According to r2SCAN + Boltzmann transport with electron-phonon scattering, Hf2Ga (I4/mcm) (remark: this method missed its lab check) has a phonon-limited resistivity at 295 K (along a) of 54.9 μΩ cm, a phonon-limited resistivity at 295 K (along c) of 21.5 μΩ cm, a phonon-limited resistivity at 295 K (from the conductivity's mean over directions) of 36.1 μΩ cm and an electron mean free path at 295 K, as ρλ over the phonon-limited resistivity of 3.12 nm.
According to PBEsol + Boltzmann transport with electron-phonon scattering, half-Heusler RuHfSb (remark: the same calculation in r2SCAN missed its lab check) has a phonon-limited resistivity at 295 K of 46.8 μΩ cm and an electron mean free path at 295 K, as ρλ over the phonon-limited resistivity of 2.19 nm.
At the r2SCAN + Boltzmann transport with electron-phonon scattering level, LiAg2Ge (Fm-3m) (remark: this method missed its lab check; the phonons aren't converged) shows a phonon-limited resistivity at 295 K of 13.3 μΩ cm and an electron mean free path at 295 K, as ρλ over the phonon-limited resistivity of 8.86 nm.
At the r2SCAN + Boltzmann transport with electron-phonon scattering level, C54 titanium disilicide (Fddd) (axes labelled in order of increasing length, a to c) (remark: this method missed its lab check) shows a phonon-limited resistivity at 295 K (along a) of 10.2 μΩ cm, a phonon-limited resistivity at 295 K (along b) of 11.3 μΩ cm, a phonon-limited resistivity at 295 K (along c) of 11.6 μΩ cm, a phonon-limited resistivity at 295 K (from the conductivity's mean over directions) of 11.0 μΩ cm and an electron mean free path at 295 K, as ρλ over the phonon-limited resistivity of 11.1 nm.
At the RPBE + Boltzmann transport with electron-phonon scattering level, tetragonal Bi2Pd (I4/mmm) (remark: the same calculation in r2SCAN missed its lab check; without dispersion, so weakly bound layers or chains may lie too far apart; the lattice has imaginary phonons at 295 K in one or more functionals) shows a phonon-limited resistivity at 295 K (along a) of 29.8 μΩ cm, a phonon-limited resistivity at 295 K (along c) of 37.0 μΩ cm, a phonon-limited resistivity at 295 K (from the conductivity's mean over directions) of 31.9 μΩ cm and an electron mean free path at 295 K, as ρλ over the phonon-limited resistivity of 3.97 nm.
At the RPBE + Boltzmann transport with electron-phonon scattering level, cubic TlHg3 (Pm-3m) (remark: the same calculation in r2SCAN missed its lab check; the phonons aren't converged) shows a phonon-limited resistivity at 295 K of 71.8 μΩ cm and an electron mean free path at 295 K, as ρλ over the phonon-limited resistivity of 2.42 nm.
According to PBEsol + Boltzmann transport with electron-phonon scattering, cubic TlSr (Pm-3m) (remark: the same calculation in r2SCAN missed its lab check; the phonons aren't converged) has a phonon-limited resistivity at 295 K of 30.4 μΩ cm and an electron mean free path at 295 K, as ρλ over the phonon-limited resistivity of 4.49 nm.
According to RPBE + Boltzmann transport with electron-phonon scattering, D022 HfGa3 (I4/mmm) (remark: the same calculation in r2SCAN missed its lab check) has a phonon-limited resistivity at 295 K (along a) of 12.3 μΩ cm, a phonon-limited resistivity at 295 K (along c) of 13.9 μΩ cm, a phonon-limited resistivity at 295 K (from the conductivity's mean over directions) of 12.8 μΩ cm and an electron mean free path at 295 K, as ρλ over the phonon-limited resistivity of 11.9 nm.
At the r2SCAN + Boltzmann transport with electron-phonon scattering level, gamma-ZrH (P42/mmc) (remark: this method missed its lab check) shows a phonon-limited resistivity at 295 K (along a) of 36.9 μΩ cm, a phonon-limited resistivity at 295 K (along c) of 14.8 μΩ cm, a phonon-limited resistivity at 295 K (from the conductivity's mean over directions) of 24.7 μΩ cm and an electron mean free path at 295 K, as ρλ over the phonon-limited resistivity of 5.62 nm.
According to r2SCAN + Boltzmann transport, B2 ruthenium monosilicide (remark: this method missed its lab check) has a phonon-limited resistivity at 295 K of 4.27 μΩ cm, a phonon-limited resistivity at 373 K of 5.63 μΩ cm and a phonon-limited resistivity at 673 K of 10.7 μΩ cm.
At the RPBE + Boltzmann transport with electron-phonon scattering level, rhombohedral GaCu2Sr (R-3m) (remark: the same calculation in r2SCAN missed its lab check) shows a phonon-limited resistivity at 295 K (along a) of 11.7 μΩ cm, a phonon-limited resistivity at 295 K (along c) of 77.0 μΩ cm, a phonon-limited resistivity at 295 K (from the conductivity's mean over directions) of 16.3 μΩ cm and an electron mean free path at 295 K, as ρλ over the phonon-limited resistivity of 6.66 nm.
According to r2SCAN + Boltzmann transport with electron-phonon scattering, L21 AlScNi2 (remark: this method missed its lab check) has a phonon-limited resistivity at 295 K of 13.6 μΩ cm and an electron mean free path at 295 K, as ρλ over the phonon-limited resistivity of 6.61 nm.
According to RPBE + Boltzmann transport with electron-phonon scattering, orthorhombic PdLa (Cmcm) (cell edges ordered a < c < b) (remark: the same calculation in r2SCAN missed its lab check) has a phonon-limited resistivity at 295 K (along a) of 21.4 μΩ cm, a phonon-limited resistivity at 295 K (along b) of 26.6 μΩ cm, a phonon-limited resistivity at 295 K (along c) of 15.4 μΩ cm, a phonon-limited resistivity at 295 K (from the conductivity's mean over directions) of 20.1 μΩ cm and an electron mean free path at 295 K, as ρλ over the phonon-limited resistivity of 6.47 nm.
According to PBEsol + Boltzmann transport with electron-phonon scattering, tetragonal diplatinum silicide (remark: the same calculation in r2SCAN missed its lab check) has a phonon-limited resistivity at 295 K (along a) of 4.64 μΩ cm, a phonon-limited resistivity at 295 K (along c) of 3.34 μΩ cm, a phonon-limited resistivity at 295 K (from the conductivity's mean over directions) of 4.10 μΩ cm and an electron mean free path at 295 K, as ρλ over the phonon-limited resistivity of 30.8 nm.
At the r2SCAN + Boltzmann transport with electron-phonon scattering level, tetragonal AgPt5Si (P4/mmm) (remark: this method missed its lab check) shows a phonon-limited resistivity at 295 K (along a) of 12.5 μΩ cm, a phonon-limited resistivity at 295 K (along c) of 14.9 μΩ cm, a phonon-limited resistivity at 295 K (from the conductivity's mean over directions) of 13.2 μΩ cm and an electron mean free path at 295 K, as ρλ over the phonon-limited resistivity of 6.33 nm.
According to r2SCAN + spin-orbit coupling + Boltzmann transport, AlB2-type niobium diboride (P6/mmm) (remark: the same calculation in r2SCAN missed its lab check) has a phonon-limited resistivity at 295 K (along a) of 9.91 μΩ cm, a phonon-limited resistivity at 295 K (along c) of 9.76 μΩ cm and a phonon-limited resistivity at 295 K (averaged over directions) of 9.86 μΩ cm.
At the r2SCAN + Boltzmann transport with electron-phonon scattering level, rock-salt scandium monoselenide (remark: this method missed its lab check; the lattice has imaginary phonons at 295 K in one or more functionals; the mean free path is too short for Boltzmann transport to be reliable; the phonons aren't converged) shows a phonon-limited resistivity at 295 K of 68.6 μΩ cm and an electron mean free path at 295 K, as ρλ over the phonon-limited resistivity of 1.39 nm.
At the RPBE + Boltzmann transport level, MnP-type PdSi (Pnma) (remark: the same calculation in r2SCAN missed its lab check) shows a phonon-limited resistivity at 295 K (along a) of 13.8 μΩ cm, a phonon-limited resistivity at 295 K (along b) of 19.4 μΩ cm, a phonon-limited resistivity at 295 K (along c) of 18.9 μΩ cm and a phonon-limited resistivity at 295 K (averaged over directions) of 17.0 μΩ cm.
At the r2SCAN + spin-orbit coupling + Boltzmann transport level, AlTa2C MAX phase (remark: the same calculation in r2SCAN missed its lab check) shows a phonon-limited resistivity at 295 K (along a) of 12.2 μΩ cm, a phonon-limited resistivity at 295 K (along c) of 84.5 μΩ cm and a phonon-limited resistivity at 295 K (averaged over directions) of 17.1 μΩ cm.
At the r2SCAN + Boltzmann transport with electron-phonon scattering level, C15 Cr2Ta (remark: this method missed its lab check) shows a phonon-limited resistivity at 295 K of 36.4 μΩ cm and an electron mean free path at 295 K, as ρλ over the phonon-limited resistivity of 2.83 nm.
At the r2SCAN + Boltzmann transport with electron-phonon scattering level, Ti3B4 (Immm) (axes a < b < c) (remark: this method missed its lab check) shows a phonon-limited resistivity at 295 K (along a) of 8.24 μΩ cm, a phonon-limited resistivity at 295 K (along b) of 16.6 μΩ cm, a phonon-limited resistivity at 295 K (along c) of 18.7 μΩ cm, a phonon-limited resistivity at 295 K (from the conductivity's mean over directions) of 12.8 μΩ cm and an electron mean free path at 295 K, as ρλ over the phonon-limited resistivity of 11.2 nm.
At the r2SCAN + Boltzmann transport level, tetragonal tungsten silicide (I4/mmm) (remark: this method missed its lab check) shows a phonon-limited resistivity at 295 K (along a) of 12.5 μΩ cm, a phonon-limited resistivity at 295 K (along c) of 8.40 μΩ cm and a phonon-limited resistivity at 295 K (averaged over directions) of 10.8 μΩ cm.
At the PBEsol + Boltzmann transport level, rock-salt titanium(III) nitride (remark: the same calculation in r2SCAN missed its lab check; the mean free path is too short for Boltzmann transport to be reliable) shows a phonon-limited resistivity at 295 K of 13.7 μΩ cm, a phonon-limited resistivity at 373 K of 18.7 μΩ cm and a phonon-limited resistivity at 673 K of 36.7 μΩ cm.
According to r2SCAN + Boltzmann transport with electron-phonon scattering, orthorhombic Pt3Ta (Pmmn) (cell edges ordered a < c < b) (remark: this method missed its lab check) has a phonon-limited resistivity at 295 K (along a) of 25.3 μΩ cm, a phonon-limited resistivity at 295 K (along b) of 27.7 μΩ cm, a phonon-limited resistivity at 295 K (along c) of 67.1 μΩ cm, a phonon-limited resistivity at 295 K (from the conductivity's mean over directions) of 33.1 μΩ cm and an electron mean free path at 295 K, as ρλ over the phonon-limited resistivity of 4.70 nm.
At the RPBE + Boltzmann transport level, cubic GaAuLi2 (F-43m) (remark: the same calculation in r2SCAN missed its lab check) shows a phonon-limited resistivity at 295 K of 10.8 μΩ cm, a phonon-limited resistivity at 373 K of 13.8 μΩ cm and a phonon-limited resistivity at 673 K of 25.5 μΩ cm.
According to PBEsol + Boltzmann transport with electron-phonon scattering, cubic HgBa (Pm-3m) (remark: the same calculation in r2SCAN missed its lab check) has a phonon-limited resistivity at 295 K of 20.4 μΩ cm and an electron mean free path at 295 K, as ρλ over the phonon-limited resistivity of 6.82 nm.
At the r2SCAN + Boltzmann transport with electron-phonon scattering level, orthorhombic Co2MoB4 (Immm) (axes labelled in order of increasing length, a to c) (remark: this method missed its lab check) shows a phonon-limited resistivity at 295 K (along a) of 10.8 μΩ cm, a phonon-limited resistivity at 295 K (along b) of 8.84 μΩ cm, a phonon-limited resistivity at 295 K (along c) of 14.7 μΩ cm, a phonon-limited resistivity at 295 K (from the conductivity's mean over directions) of 11.0 μΩ cm and an electron mean free path at 295 K, as ρλ over the phonon-limited resistivity of 13.5 nm.
According to RPBE + Boltzmann transport with electron-phonon scattering, 9R elemental lithium (R-3m) has a phonon-limited resistivity at 295 K (along a) of 9.65 μΩ cm, a phonon-limited resistivity at 295 K (along c) of 9.14 μΩ cm, a phonon-limited resistivity at 295 K (from the conductivity's mean over directions) of 9.47 μΩ cm and an electron mean free path at 295 K, as ρλ over the phonon-limited resistivity of 10.4 nm.
At the RPBE + Boltzmann transport with electron-phonon scattering level, B2 IrAl (Pm-3m) (remark: the same calculation in r2SCAN missed its lab check) shows a phonon-limited resistivity at 295 K of 3.64 μΩ cm and an electron mean free path at 295 K, as ρλ over the phonon-limited resistivity of 62.8 nm.
At the PBEsol + Boltzmann transport with electron-phonon scattering level, B2 AuY (remark: the same calculation in r2SCAN missed its lab check) shows a phonon-limited resistivity at 295 K of 28.2 μΩ cm and an electron mean free path at 295 K, as ρλ over the phonon-limited resistivity of 4.16 nm.
According to PBEsol + Boltzmann transport with electron-phonon scattering, cubic CdSr (Pm-3m) (remark: the same calculation in r2SCAN missed its lab check) has a phonon-limited resistivity at 295 K of 19.8 μΩ cm and an electron mean free path at 295 K, as ρλ over the phonon-limited resistivity of 7.51 nm.
At the RPBE + Boltzmann transport level, RhBe (Pm-3m) (remark: the same calculation in r2SCAN missed its lab check) shows a phonon-limited resistivity at 295 K of 6.61 μΩ cm, a phonon-limited resistivity at 373 K of 8.55 μΩ cm and a phonon-limited resistivity at 673 K of 15.1 μΩ cm.